DFT results

Sr2SiS4 (P2_1/m) by diffusion Monte Carlo on cohesion (with LDA's fixed nodes, against r2SCAN) -> correction by diffusion Monte Carlo to the cohesive energy -0.03 eV per atom